clean (110) facet of Mo, reaction MoO2Cl2 → MoO2Cl* + Cl* at a full inhibitor layer of benzenethiol (bound by PhSH → C6H5S* + ½ H2; 2.0 per nm²), 1.54 nm² surface unit cell
functional: r²SCAN+rVV10
remark: not checked against measurements; the inhibitors move aside, over an unknown barrier
transition-state energy (relative to the separated reactants): -1.93 eV
activation barrier (from the adsorbed state): 0.39 eV
reaction energy (from the separated reactants to the adsorbed products): -3.30 eV

wurtzite-structure (B4) CoO(0001) with 5.7 bridging OH per nm², standing in for the native oxide of cobalt, H2 adsorbed on a full inhibitor layer of 3-hexyne (bound by hexyne + H* → C6H11*; 2.8 per nm²), 1.40 nm² surface unit cell
functional: r²SCAN+rVV10
change in the cell's dipole moment on adsorption (positive if its positive end points outward): 0.00 e Å
zero-point correction to the adsorption energy: 0.02 eV
harmonic entropy of adsorption (250 °C, 1 bar): -40 J/(mol K)

amorphous HfO2 film surface with an areal OH density of 6.7/nm², reaction O-[C8H11O2Si]* + HfCp(NMe2)3 → O-Hf(C5H5)(NMe2)2* + [C8H11O2Si]NMe2* (HfCp(NMe2)3 = (cyclopentadienyl)tris(dimethylamido)hafnium) at a full inhibitor layer of trimethoxy(phenyl)silane (bound by SiPh(OMe)3 + H* → SiC8H11O2* + CH4O; 2.5 per nm²), less one molecule per cell,, 1.19 nm² surface unit cell
functional: r²SCAN+rVV10
remark: not checked against measurements; a spectator ligand has slipped on or left its metal; one patch of a glass that a learned potential made; other bonds change too; the reference layer relaxed to a lower form
reaction energy (from the separated reactants to the adsorbed products): 0.73 eV

bare Ru(0001), reaction Ru(tmm)(CO)3 → C7H5O3Ru* + H* (by C-H scission; Ru(tmm)(CO)3 = tricarbonyl(trimethylenemethane)ruthenium) at a full inhibitor layer of octylphosphonic acid (bound by OctPO3H2 → PC8H18O3* + ½ H2; 5.7 per nm²), 1.57 nm² cell, gas at 10 Pa
functional: transition-state theory on rev-vdW-DF2//r²SCAN+rVV10
remark: not checked against measurements; an inhibitor lifts off the surface, over an unknown barrier; from a constrained structure, not a true saddle; includes a rearrangement of the surface; the final products' energy is unknown; the inhibitors move aside, over an unknown barrier; with estimated vibrations
log10 of the net rate per site in s⁻¹, ignoring competing reactions (150 °C): -100.3
log10 of the net rate per site in s⁻¹, ignoring competing reactions (250 °C): -81.4
log10 of the net rate per site in s⁻¹, ignoring competing reactions (350 °C): -68.5

clean (110) facet of W, reaction HfCl4 → HfCl3* + Cl* at a full inhibitor layer of butanethiol (bound by BuSH → C4H9S* + ½ H2; 6.1 per nm²), less one molecule per cell,, 1.48 nm² surface unit cell
functional: optB88-vdW//r²SCAN+rVV10
remark: not checked against measurements; the inhibitors move aside, over an unknown barrier; the reference layer relaxed to a lower form
reaction energy (from the separated reactants to the adsorbed products): -0.72 eV

bare TiN(100) slab, MoO2Cl2 adsorbed on a full inhibitor layer of 2,2,6,6-tetramethyl-3,5-heptanedione (enol) (bound by Hthd → C11H19O2* + ½ H2; 1.7 per nm²), 1.78 nm² surface unit cell
functional: r²SCAN+rVV10
remark: not checked against measurements; it binds more strongly between the inhibitors; its electronic state is in doubt; the adsorbed precursor is ionized, so this holds only at about one per cell
molecular adsorption energy (negative if bound): -1.53 eV

clean (111) facet of Cu, (tert-butylimido)tris(dimethylamido)tantalum adsorbed on a full inhibitor layer of butanethiol (bound by BuSH → C4H9S* + ½ H2; 6.1 per nm²), supercell area 1.48 nm², p_gas = 10 Pa
functional: transition-state theory on rev-vdW-DF2//r²SCAN+rVV10
remark: not checked against measurements; with estimated vibrations
log10 of the equilibrium fractional coverage by the intact molecule, ignoring reactions (250 °C): -11.8

bare cubic TaN(100), distorted, MoO2Cl2 adsorbed on a full inhibitor layer of (dimethylamino)trimethylsilane (bound by SiMe3(NMe2) → SiC5H14N* + ½ H2; 1.9 per nm²), 1.54 nm² cell
functional: transition-state theory on rev-vdW-DF2//r²SCAN+rVV10
remark: not checked against measurements; its electronic state is in doubt; the ideal slab's distortion is peculiar to this cell; with estimated vibrations
Arrhenius activation energy of molecular desorption (400 °C): 5.02 eV
log10 of the rate constant of molecular desorption in s⁻¹ (250 °C): -28.6
log10 of the rate constant of molecular desorption in s⁻¹ (400 °C): -17.8
log10 of the rate constant of molecular desorption in s⁻¹ (550 °C): -11.0

α-cristobalite SiO2(101) slab terminated with OCH3 at 4.9 groups/nm², MoCl5 adsorbed, supercell area 1.63 nm², p_gas = 10 Pa
functional: transition-state theory on rev-vdW-DF2//r²SCAN+rVV10
remark: not checked against measurements
log10 of the equilibrium fractional coverage by the intact molecule, ignoring reactions (250 °C): -8.7

amorphous WO3 with 4.1 OH/nm² (model of the native oxide on W), reaction O-H* + MoCl5 → O-MoCl4* + HCl at a full inhibitor layer of 3-hexyne (bound by hexyne + H* → C6H11*; 2.7 per nm²), less one molecule per cell,, supercell area 1.46 nm², p_gas = 10 Pa
functional: transition-state theory on r²SCAN+rVV10
remark: not checked against measurements; from a constrained structure, not a true saddle; one patch of a glass that a learned potential made; the products lie above the transition state; with estimated vibrations
log10 of the net rate per site in s⁻¹, ignoring competing reactions (250 °C): -1.6
log10 of the net rate per site in s⁻¹, ignoring competing reactions (400 °C): -1.1
log10 of the net rate per site in s⁻¹, ignoring competing reactions (550 °C): -0.8

Si0.5Ge0.5(100) surface with each dimer's Si bearing OH and its Ge bearing H, on alternate sides of the dimer row, reaction Ge-H* + Ru(tmm)(CO)3 → Ge-Ru(CO)3(tmm·H)* (Ru(tmm)(CO)3 = tricarbonyl(trimethylenemethane)ruthenium), supercell area 1.22 nm², p_gas = 10 Pa
functional: transition-state theory on optB88-vdW//r²SCAN+rVV10
remark: r2SCAN+rVV10 missed its lab check on sticking probabilities; one random arrangement of the alloy
Arrhenius activation energy of the reaction from the adsorbed state (250 °C): 1.60 eV
log10 of the rate constant of the reaction from the adsorbed state in s⁻¹ (250 °C): -2.6
log10 of the reverse rate constant in s⁻¹ (250 °C): -4.4
log10 of the reaction probability per collision (250 °C): -14.2

amorphous MoO3 surface bearing 4.1 OH groups per square nanometer, a model of the native oxide on Mo metal, reaction Ru(EtCp)2 → C14H17Ru* + H* (by C-H scission; Ru(EtCp)2 = bis(ethylcyclopentadienyl)ruthenium) at a full inhibitor layer of pyridine (bound by pyridine → C5H4N* + H*; 2.0 per nm²), less one molecule per cell,, 1.46 nm² surface unit cell
functional: rev-vdW-DF2//r²SCAN+rVV10
remark: not checked against measurements; one patch of a glass that a learned potential made
reaction energy (from the separated reactants to the adsorbed products): 0.74 eV

β-Si3N4(0001) with 6.0 OH and 6.0 NH per nm², carrying the product of Mo(cht)(CO)3 → Mo(cht)(CO)2* + CO, reaction Mo(cht)(CO)2* + H2 → MoH(CO)2(cht·H)*, supercell area 1.50 nm², p_gas = 10 Pa
functional: transition-state theory on r²SCAN+rVV10
remark: not checked against measurements; an approximate top, which may be no true saddle; the precursor's own reaction is doubtful; the product can fall back, so it assumes a further step that takes 1 s; the slab has a lower form; with estimated vibrations
log10 of the net rate per site in s⁻¹, ignoring competing reactions (150 °C): -22.4
log10 of the net rate per site in s⁻¹, ignoring competing reactions (250 °C): -20.3
log10 of the net rate per site in s⁻¹, ignoring competing reactions (350 °C): -18.8
log10 of the net rate per site in s⁻¹, ignoring competing reactions (450 °C): -17.8

clean (0001) facet of Co, reaction CoCp(CO)2 → Co(C5H5)(CO)* + CO* (CoCp(CO)2 = dicarbonyl(cyclopentadienyl)cobalt) at a full inhibitor layer of acetylacetone (enol) (bound by Hacac → C5H7O2* + ½ H2; 2.7 per nm²), 1.47 nm² surface unit cell
functional: optB88-vdW//r²SCAN+rVV10
remark: not checked against measurements; the inhibitors move aside, over an unknown barrier
reaction energy (from the separated reactants to the adsorbed products): -1.49 eV

La2O3(0001) (hexagonal, hydroxylated, 10.0 OH/nm²), reaction Hf(NMe2)4 → Hf(NMe2)3* + NMe2* (Hf(NMe2)4 = tetrakis(dimethylamido)hafnium), 1.20 nm² surface unit cell
functional: rev-vdW-DF2//r²SCAN+rVV10
remark: r2SCAN+rVV10 missed its lab check on barriers; a lower path may exist; the slab has a lower form; the surface has many forms, and lower ones may exist
transition-state energy (relative to the separated reactants): -0.33 eV

Si(100)-(2×1):Cl with one Cl per dimer atom, (cyclopentadienyl)tris(dimethylamido)hafnium adsorbed, 1.18 nm² surface unit cell
functional: r²SCAN+rVV10
remark: an electron probably moves on adsorption
shortest distance from the molecule's H to the surface's Cl: 2.81 Å